compound; system; theory; remark; E_form using NH3 gas and H2 gas as references [eV]
NH2 adsorbed on Ru(0001) precovered with 1.3 dmbd per nm²; 1.59 nm² cell, dmbd: 2,3-dimethylbutadiene; rev-vdW-DF2; this method missed its lab check on clean surfaces; -0.61